Calculated properties

r2SCAN+D4 run on hexagonal AuCuO2(10-10) slab (space group P63/mmc, No. 194), 7.7 Å thin film finished: density of states within about 0.2 eV of the Fermi level = 0.417 states/eV per atom, largest spin moment on one atom = 0.000 μB
HSE06 run on Ag2TcBr6 (space group R-3), sheet, 1 layer (remark: doubtful: the cells may be in different spin or electronic states, so their differences needn't come from the stated change) finished: density of states within about 0.2 eV of the Fermi level = 0.779 states/eV per atom
HSE06 run on orthorhombic Mo3Ti(010) slab (space group Cmmm, No. 65), 4.5 Å thin film (remark: doubtful) finished: density of states within about 0.2 eV of the Fermi level = 0.838 states/eV per atom
BEEF-vdW run on monoclinic Cu7Pt5(010) slab (space group C2/m, No. 12), 12.1 Å thin film finished: density of states within about 0.2 eV of the Fermi level = 0.599 states/eV per atom
MS-PBEl run on CoTi2, (001)-cut slab, ~10 Å slab cut parallel to {100} of the cubic parent structure, with Zr occupying the outermost Ti sites finished: density of states within about 0.2 eV of the Fermi level = 0.745 states/eV per atom, spin polarisation near the Fermi level = 3.35 %, largest spin moment on one atom = 1.185 μB
PBEsol run on rhombohedral N4TiVZr2(11-20) slab (space group R3m, No. 160), 6.2 Å thin film finished: density of states within about 0.2 eV of the Fermi level = 0.555 states/eV per atom
HSE06 run on tetragonal FePd4Pt4(110) slab (space group I4/mmm, No. 139), 17.4 Å thin film finished: density of states within about 0.2 eV of the Fermi level = 0.446 states/eV per atom, spin polarisation near the Fermi level = -40.08 %, largest spin moment on one atom = 3.823 μB
HSEsol run on tetragonal AuPtW(100) slab (space group P4/nmm, No. 129), 6.9 Å thin film finished: density of states within about 0.2 eV of the Fermi level = 0.488 states/eV per atom
HISS run on tetragonal As2Fe4Sc(100) slab (space group P42/mnm, No. 136), 10.4 Å thin film finished: density of states within about 0.2 eV of the Fermi level = 0.224 states/eV per atom, spin polarisation near the Fermi level = -15.53 %, largest spin moment on one atom = 3.048 μB
r2SCAN run on tetragonal YZn2Zr(110) slab (space group P4/mmm, No. 123), 7.2 Å thin film finished: density of states within about 0.2 eV of the Fermi level = 1.060 states/eV per atom
WC run on Sc2Hf2Co3 (space group R-3m), (0001) surface, 14.0 Å film finished: density of states within about 0.2 eV of the Fermi level = 0.513 states/eV per atom
r2SCAN+SOC run on La3SnSb2 (space group Immm), (100) surface, 9.0 Å film finished: density of states within about 0.2 eV of the Fermi level = 0.417 states/eV per atom
r2SCAN run on tetragonal Nb2TaW3 (space group P4/mmm, No. 123) finished: density of states within about 0.2 eV of the Fermi level = 0.698 states/eV per atom
HSE06 run on tetragonal Ge2Ti2V (space group P4/mbm, No. 127) finished: density of states within about 0.2 eV of the Fermi level = 0.388 states/eV per atom
r2SCAN run on rhombohedral Mo6Ta(0001) slab (space group R-3m, No. 166), 12.7 Å thin film finished: density of states within about 0.2 eV of the Fermi level = 0.895 states/eV per atom
LDA run on trigonal GeLa3S2(11-20) slab (space group P-3m1, No. 164), 6.4 Å thin film finished: density of states within about 0.2 eV of the Fermi level = 0.853 states/eV per atom